r²SCAN run on triclinic Zr3Ta2WC6 (No. 1) finished: density of states within about 0.4 eV of the Fermi level = 0.291 states/eV per atom
GGA-PBEsol run on hexagonal SrPd2Al (No. 194) finished: density of states within about 0.4 eV of the Fermi level = 0.442 states/eV per atom
MS2 run on hexagonal Ti4AlSnC2 (No. 187), neutral Ti-on-Sn antisite, supercell of 32 atoms finished: density of states within about 0.4 eV of the Fermi level = 0.523 states/eV per atom
HSE03+SOC run on monoclinic WTlOBr4 (No. 12), neutral missing Br atom (site 2 of 2), supercell of 28 atoms finished: density of states within about 0.4 eV of the Fermi level = 0.418 states/eV per atom
SOGGA run on orthorhombic Mg5PdZn2 (No. 69), Ni at the Pd position, on 1 of 4 sublattice sites finished: density of states within about 0.4 eV of the Fermi level = 0.330 states/eV per atom
GGA-PBEsol run on Ir3Cu (C2/m), neutral Ir vacancy (next to 3 Cu and 9 Ir), 36-atom cell finished: density of states within about 0.4 eV of the Fermi level = 0.978 states/eV per atom
GGA-PBEsol run on monoclinic Lu4AlGa3C4 (No. 8) finished: density of states within about 0.4 eV of the Fermi level = 0.129 states/eV per atom, shear modulus (Hill average) = 89.76 GPa, Young's modulus (Hill average) = 213.9 GPa, highest zone-centre vibration of the computed cell = 668.8 cm⁻¹, energy of mixing from LuAlC and LuGaC in the Cmcm structure = -1.524 meV/atom, Poisson's ratio (Hill average) = 0.191
HSE06 run on tetragonal Ta5VSn2 (No. 115), Mn at the vanadium position, on 1 of 4 sublattice sites finished: density of states within about 0.4 eV of the Fermi level = 0.593 states/eV per atom, spin polarisation near the Fermi level = -27.50 %, net spin moment of the cell = 6.998 μB, largest spin moment on one atom = 4.028 μB
LDA (VWN) run on A15 Nb3Ir, W at the Ir position, on 1 of 8 sublattice sites finished: density of states within about 0.4 eV of the Fermi level = 0.781 states/eV per atom
r²SCAN run on monoclinic CaMg5Ga2 (No. 12) finished: density of states within about 0.4 eV of the Fermi level = 0.358 states/eV per atom
r²SCAN run on Nb3W (P4/mmm) finished: density of states within about 0.4 eV of the Fermi level = 1.074 states/eV per atom
GGA-PBEsol run on hexagonal ZrMn6Sn6 (No. 191), In at the Sn position (site 2 of 3), on 1 of 18 sublattice sites finished: density of states within about 0.4 eV of the Fermi level = 0.577 states/eV per atom, spin polarisation near the Fermi level = 0.19 %, net spin moment of the cell = 37.85 μB, largest spin moment on one atom = 2.293 μB
HSE06 run on Sc4Ru2GaSn (R-3m) finished: density of states within about 0.4 eV of the Fermi level = 0.395 states/eV per atom
r²SCAN run on Fe7Ni (I4/mmm), neutral Ni-on-Fe antisite (site 2 of 3), 32-atom cell finished: density of states within about 0.4 eV of the Fermi level = 0.571 states/eV per atom, spin polarisation near the Fermi level = -54.27 %, net spin moment of the cell = 78.58 μB, largest spin moment on one atom = 2.976 μB
GGA-PBEsol run on rhombohedral SrSc2FeO6 (No. 148) finished: density of states within about 0.4 eV of the Fermi level = 0.368 states/eV per atom, spin polarisation near the Fermi level = -99.58 %, largest spin moment on one atom = 1.651 μB
rev-vdW-DF2 run on fluorite-type PtIn2, Rh at the In position, on 1 of 16 sublattice sites (remark: doubtful) finished: density of states within about 0.4 eV of the Fermi level = 0.379 states/eV per atom
GGA-PBEsol run on tetragonal TaNbCo5Ni (No. 123), neutral Nb-on-Co antisite (next to 6 Co, 2 Nb, 2 Ni and 2 Ta), supercell of 32 atoms finished: density of states within about 0.4 eV of the Fermi level = 0.925 states/eV per atom, spin polarisation near the Fermi level = -3.41 %, net spin moment of the cell = 1.775 μB, largest spin moment on one atom = 0.257 μB
r²SCAN run on hexagonal UPt2Sn (No. 194), Ga at the Sn position, on 1 of 8 sublattice sites finished: density of states within about 0.4 eV of the Fermi level = 0.903 states/eV per atom, spin polarisation near the Fermi level = 34.38 %, net spin moment of the cell = 19.2 μB, largest spin moment on one atom = 2.041 μB
HSE06 run on trigonal Mo3SnS7Te (No. 156) finished: density of states within about 0.4 eV of the Fermi level = 0.055 states/eV per atom
TM run on tetragonal TiNbSi2As2 (No. 99) finished: density of states within about 0.4 eV of the Fermi level = 0.307 states/eV per atom
r2SCAN+rVV10 run on Ti3PtO (I4/mcm), Zr substituting for Ti (15-fold site), 16.7% Zr finished: density of states within about 0.4 eV of the Fermi level = 0.920 states/eV per atom
LDA run on MgAuP (P3m1), neutral Mg-on-Au antisite (3-fold site), 24-atom cell finished: density of states within about 0.4 eV of the Fermi level = 0.185 states/eV per atom
r²SCAN run on monoclinic MgZn4 (No. 12), In at the Zn position (site 1 of 2), on 1 of 24 sublattice sites (remark: doubtful) finished: density of states within about 0.4 eV of the Fermi level = 0.282 states/eV per atom
HSE06+D3(BJ) run on triclinic Sn2S3Te (No. 1) finished: density of states within about 0.4 eV of the Fermi level = 0.085 states/eV per atom